Simulation summary

Rb2PdSSe [Imm2], (100) surface, 3.7 Å film / r²SCAN+rVV10 / surface formation energy: 0.67 J/m^2
LuScB2O6 [R-3], neutral Lu vacancy, 40-atom cell / DFT (LDA) / M_tot per cell: 2.971 μB / maximum atom-resolved spin moment: 0.255 μB
cubic RaO [Fm-3m] / SCAN+rVV10 (remark: doubtful: it includes the strain energy of another functional's geometry) / formation energy: -2.65 eV/atom
Sc4C2Bi [R-3m], Pb substituting for Bi, 1 in 4 / DFT-HSE06 / DOS near EF (about ±0.4 eV): 0.428 states/eV per atom